Calculated properties

| compound | symmetry | case | method | remark | result |
|---|---|---|---|---|---|
| Cr3Si-type V3Pt | - | Pd replacing vanadium, site fraction 1/24 | r2SCAN | - | substitution energy 0.34 eV |
| Nb5MoSn2 | P-4m2 | neutral Sn vacancy, 32-atom cell | PBEsol | - | density of states within about 0.4 eV of the Fermi level 1.061 states/eV per atom |
| 9R Cu | - | (10-11) surface plane, 10.8 Å thick | r2SCAN | - | mean distance to the nearest neighbour 2.490 Å; distance between the film's outermost nuclei 9.403 Å; shortest distance between two atoms 2.448 Å |
| InVO4-I | - | Ti replacing In (site 2 of 2), site fraction 1/4 | optB88-vdW | - | net spin moment of the cell 0.999 μB; largest spin moment on one atom 0.719 μB |
| HgZnSeTe | R3m, No. 160 | In replacing Hg (next to 3 Se and 1 Te), site fraction 1/8 | r2SCAN | - | lattice constant a 4.373 Å; lattice constant c 42.47 Å; mean distance from the doped site to its 4 nearest neighbours 2.704 Å; change in volume per atom 1.056 % |
| Cd2In2O5 | R3m | (11-20) surface, 7.1 Å film | r²SCAN+D3(BJ) | - | ionization potential 5.88 eV |
| paratellurite (TeO2) | - | (100) surface plane, 12.1 Å thick | LDA | - | electron affinity 3.07 eV |
| BiInO3 | Pnma, No. 62 | Ti replacing In, site fraction 1/8 | r2SCAN | doubtful | calculated widest gap near the Fermi level 2.378 eV |